DFT results

* AlAgSiTe4 (I-4, tetragonal), +2.4% axial strain along [001] at fixed cross-section: PBEsol orientationally averaged effective hole mass (harmonic average) 0.252 m_e, energy relative to the unstrained structure 2.611 meV per atom, uniaxial stress σ (positive in tension) 1.181 GPa
* BeCs4AsP (R3m, rhombohedral): mTASK orientationally averaged effective hole mass (harmonic average) 1.786 m_e
* TaLiTe2 (P63/mmc, hexagonal): optB88-vdW orientationally averaged effective hole mass (harmonic average) 0.900 m_e, arithmetic mean of the Voigt and Reuss shear moduli 35.08 GPa, VRH Young's modulus 87.09 GPa, stiffness matrix element C11 114.7 GPa, stiffness matrix element C12 33.94 GPa
* CoPbNaH6 (F-43m, cubic): r2SCAN (remark: doubtful) orientationally averaged effective hole mass (harmonic average) 1.762 m_e
* AgScSe2 (P3m1): MVS orientationally averaged effective hole mass (harmonic average) 0.401 m_e
* C4H4O2 (P21), at 2 GPa: rVV10 (remark: doubtful: two programs disagree under rVV10) orientationally averaged effective hole mass (harmonic average) 2.938 m_e
* LaPtSbO6 (P312): mTASK (remark: doubtful) orientationally averaged effective hole mass (harmonic average) 2.264 m_e
* orthorhombic AgCNS, +2% axial strain along [001] at fixed cross-section: r2SCAN orientationally averaged effective hole mass (harmonic average) 0.978 m_e, energy relative to the unstrained structure 0.328 meV per atom, uniaxial stress σ (positive in tension) 0.379 GPa
* face-centered cubic argon, 6 GPa: rVV10 (remark: doubtful) orientationally averaged effective hole mass (harmonic average) 1.362 m_e
* BeCdSnO4 (P-42c): PBEsol orientationally averaged effective hole mass (harmonic average) 1.349 m_e, energy relative to the I-4 ordering 30.23 meV per atom
* BaPbHf2O6 (Pmm2), +6.75% shear strain between [001] and [010]: PBEsol (remark: doubtful) orientationally averaged effective hole mass (harmonic average) 1.610 m_e
* Cs4Li2PBi (Amm2, orthorhombic): PBEsol (remark: doubtful) orientationally averaged effective hole mass (harmonic average) 1.263 m_e
* C24H14N2O2Se2 (P21/c, monoclinic): PBEsol (remark: doubtful) orientationally averaged effective hole mass (harmonic average) 4.139 m_e
* AlY3O6 (R3, rhombohedral), 9 GPa: r2SCAN (remark: doubtful) orientationally averaged effective hole mass (harmonic average) 1.318 m_e
* In2K2S3Te (C2, monoclinic): PBEsol orientationally averaged effective hole mass (harmonic average) 0.700 m_e
* I3F (Cmc21): LDA orientationally averaged effective hole mass (harmonic average) 2.253 m_e